Simulation summary

Ti2O3 (Pbcn) | SevenNet-0 (machine-learned potential) | energy of formation: -2.87 eV per atom [measured: Ti2O3 (trigonal, R-3c): formation enthalpy -1521 kJ/mol, or -3.153 eV/atom (298 K)]
Ni8CuAg5 (Amm2) | EAM (force field) | bulk modulus: 114 GPa
(0 0 1) ScIrGa2 surface (No. 11), 14.4 Å thick layer | DFT (r2SCAN) | density of states within about 0.2 eV of the Fermi level: 0.521 states/eV per atom
TlAlI4 (No. 14) | DFT (PBEsol) | calculated widest gap near the Fermi level: 3.297 eV | calculated gap between filled and empty levels: 3.297 eV
Ce2YCd9 (Immm) | DFT (PBEsol) | density: 8.478 g/cm³ | mean distance to the nearest neighbour: 3.054 Å | lattice constant a: 5.030 Å | lattice constant b: 7.127 Å | lattice constant c: 15.09 Å | mean distance from Ce to its 8 nearest neighbours: 3.101 Å
Zn6S5Se (No. 157), neutral antisite Se on the S sublattice (Se_S) (site 1 of 2), 36-atom simulation cell, with respect to the elemental phases | r2SCAN+D4 | defect formation energy: 0.49 eV
(1 1 0) Pt4Ni surface (No. 87), 8.6 Å thick layer | DFT (r2SCAN) | mean distance to the nearest neighbour: 2.616 Å | distance between the film's outermost nuclei: 7.375 Å | shortest distance between two atoms: 2.576 Å
CaZr2Zn6 (No. 191), neutral vacancy on the Zr sublattice (V_Zr), 27-atom simulation cell, with respect to the elemental phases | DFT (PBEsol) (remark: doubtful: the cell's symmetry or starting geometry may have kept it from a lower structure) | defect formation energy: 2.94 eV
Mg3Y3PdCuAl (No. 143), neutral antisite Al on the Mg sublattice (Al_Mg), 27-site supercell | BEEF-vdW | density of states within about 0.4 eV of the Fermi level: 0.712 states/eV per atom
BaYAuTe3 (Cmcm) | DFT (r2SCAN) | energy of formation: -1.47 eV per atom
anti-CdI2-type Ti2O (P-3m1), B substituting for O, 1 in 9 | r2SCAN+D3(BJ) | substitution energy: 4.90 eV
Fr2LiYAt6 (No. 139), Br incorporated on the At sublattice (Br_At), 1 of 18 replaced | DFT (r2SCAN) | mean distance from the doped site to its 2 nearest neighbours: 2.689 Å | change in volume per atom: -1.148 %